Simulation summary

* BiInNi2Zr2 (I-42d), mobile electrons: HSE06+SOC Seebeck coefficient α for a doping density of 1e+18/cm³ at 600 K -332 uV/K, Seebeck coefficient α for a doping density of 1e+19/cm³ at 600 K -407 uV/K, Seebeck coefficient α for a doping density of 1e+20/cm³ at 600 K -225 uV/K, Seebeck coefficient α for a doping density of 1e+21/cm³ at 600 K -72 uV/K
* Ti3GeO8 (C222), temperature: 600 K: DFT-r2SCAN size of cubic forces relative to harmonic forces in per cent for classical thermal motion 19, percent of heat-carrying phonon scattering due to four-phonon processes 12, percent of lattice heat conduction due to interband phonon tunneling 20
* RhPS (P2_13), temperature: 600 K: DFT-r2SCAN size of cubic forces relative to harmonic forces in per cent for classical thermal motion 14, percent of heat-carrying phonon scattering due to four-phonon processes 4, percent of lattice heat conduction due to interband phonon tunneling 1
* VSr2O4Cl (Pbcm), temperature: 300 K: DFT-r2SCAN size of cubic forces relative to harmonic forces in per cent for classical thermal motion 16, percent of heat-carrying phonon scattering due to four-phonon processes 8, percent of lattice heat conduction due to interband phonon tunneling 17
* Ni2CrTi3P6O24 (R3), temperature: 600 K: r2SCAN+U a-axis lattice thermal conductivity of a single 100 nm grain 2.1 W m-1 K-1, b-axis lattice thermal conductivity of a single 100 nm grain 2.1 W m-1 K-1, lattice thermal conductivity along the c axis within a single 100 nm grain 1.9 W m-1 K-1
* GaHo3S6 (Cmc2_1), temperature: 600 K: DFT-r2SCAN 50% thermal conductivity accumulation frequency 38 cm⁻¹, 90% thermal conductivity accumulation frequency 87 cm⁻¹
* K2SiP2 (Ibam), p-type conduction: r2SCAN+SOC Seebeck coefficient α for a doping density of 1e+18/cm³ at 300 K 573 uV/K, Seebeck coefficient α for a doping density of 1e+19/cm³ at 300 K 376 uV/K, Seebeck coefficient α for a doping density of 1e+20/cm³ at 300 K 194 uV/K, Seebeck coefficient α for a doping density of 1e+21/cm³ at 300 K 62 uV/K
* Al2Pd2La (P4/nmm): DFT-r2SCAN Drude plasma frequency 4.3 eV, Fermi-surface rms of the electron group velocity 0.43 ×10⁶ m/s, ω_log 7.0 meV, Allen–Dynes root-mean-square phonon frequency ω2 14 meV, Eliashberg function moment 2∫ω α²F(ω) dω 190 meV², phonon energy at which the cumulative electron-phonon coupling λ(ω) reaches half its total 7.9 meV
* AlK3F6 (Fm-3m), p-type conduction: r2SCAN+SOC (remark: The holes are so heavy that they may hop rather than move in bands, which the calculation assumes) maximum power factor divided by relaxation time at 300 K 18 ×10¹⁰ W/(m K² s), maximum power factor divided by relaxation time at 600 K 17 ×10¹⁰ W/(m K² s), maximum power factor divided by relaxation time at 900 K 14 ×10¹⁰ W/(m K² s)
* Zr2LaF11 (Ibam): DFT-r2SCAN 1D u_rms(La) at 298 K 0.072 Å, 1D u_rms(Zr) at 298 K 0.070 Å, 1D u_rms(F) at 298 K 0.142 Å
* Al2SrO4 (P6_3): DFT-r2SCAN C11 164 GPa, C12 78.6 GPa, C13 46.8 GPa, C33 134 GPa, C44 46.8 GPa
* ordered Ga0.5Al0.5BO3 (R-3), temperature: 300 K: DFT-r2SCAN size of cubic forces relative to harmonic forces in per cent for classical thermal motion 11, percent of heat-carrying phonon scattering due to four-phonon processes 3, percent of lattice heat conduction due to interband phonon tunneling 2
* InSrAs (Pnma): r2SCAN+SOC (remark: The undoped crystal's own electrons and holes change the coefficient by 10 μV/K or more up to 10²⁰ per cm³ at 300 K, up to 10²⁰ at 600 K and up to 10²⁰ at 900 K, and the second set's often at heavier doping and lower temperature too. Those values, of which some even have their sign reversed, hang on the overlap, and on giving electrons and holes the same relaxation time. r2SCAN can close a real gap. HSE06 gives these bands no gap) intrinsic carrier concentration at 300 K 1.7e+20 per cm³, intrinsic carrier concentration at 600 K 2.2e+20 per cm³, intrinsic carrier concentration at 900 K 2.9e+20 per cm³
* ordered CuIn0.5Al0.5Se2 (I-4): HSE06+SOC intrinsic carrier concentration at 900 K 5e+15 per cm³
* D019 InTi3 (P6_3/mmc), temperature: 300 K: DFT-r2SCAN (remark: metallic, and in good metals electrons carry most of the heat; the lattice part leaves out scattering by electrons, so may be too high) Wiedemann–Franz estimate of κe at T = 300 K 10 W m-1 K-1, κ_lat (a axis) 7.6 W m-1 K-1, lattice thermal conductivity κl in the b direction 7.6 W m-1 K-1, LTC along the c-axis 12 W m-1 K-1
* ordered Mg0.75Zn0.25Pd (I4/mmm): DFT-r2SCAN Drude plasma frequency 6.8 eV, Fermi-surface rms of the electron group velocity 1.09 ×10⁶ m/s, ω_log 14 meV, Allen–Dynes root-mean-square phonon frequency ω2 19 meV, Eliashberg function moment 2∫ω α²F(ω) dω 53 meV², phonon energy at which the cumulative electron-phonon coupling λ(ω) reaches half its total 14 meV